Simulation summary

[HSE06] CsOsCl6 (R-3): net magnetic moment μ = 0.00 Bohr magnetons per atom
[r2SCAN] GdCo4ZnSi3 (P4/mmm): net magnetic moment μ = 0.00 Bohr magnetons per atom
[PBE] Na2Al2Sb2O7 (P-3): net magnetic moment μ = 0.00 Bohr magnetons per atom
[r2SCAN] K2Si2O5 (I2_13): net magnetic moment μ = 0.00 Bohr magnetons per atom
[r2SCAN+rVV10] TlSnF3 (Pc): net magnetic moment μ = 0.00 Bohr magnetons per atom
[HSE06+D3] NiS2 (Pnnm): net magnetic moment μ = 0.00 Bohr magnetons per atom
[PBE] TmPdSb (F-43m) (remark: 4f moments left out): net magnetic moment μ = 0.00 Bohr magnetons per atom
[r2SCAN+rVV10] ordered LuIBr0.5Cl1.5 (C2): net magnetic moment μ = 0.00 Bohr magnetons per atom
[r2SCAN] Sr2CoH5 (P4/nmm): net magnetic moment μ = 0.00 Bohr magnetons per atom
[r2SCAN] KBaCaNbO5 (P4/nmm): net magnetic moment μ = 0.00 Bohr magnetons per atom
[r2SCAN] Ti2TaWC4 (P6_3/mmc): net magnetic moment μ = 0.00 Bohr magnetons per atom
[PBEsol] TlNbO3 (Ima2): net magnetic moment μ = 0.00 Bohr magnetons per atom